formula; case; theory; remark; isotropic hyperfine coupling constant of ¹⁷⁷Hf [MHz]; ¹⁷⁷Hf anisotropic hyperfine parameter b (A∥ = a + 2b) [MHz]
ferroelectric orthorhombic HfO₂; Y-on-Hf substitution adjacent to the O vacancy, charge 0, spin 1/2, on the O site with 3 Hf at a mean 2.10 Å, about C1 symmetry, nucleus: Hf with 6 O at 2.02 to 2.22 Å, 3.57 Å from the atom with the most spin; DD-PBE0 on HSE06 geometries; "hardly checked against measurements for such a metal; the electron may be partly the host's own; the orbital term is left out, and may be large; the isotropic part lacks core polarization"; 68.5; 9.17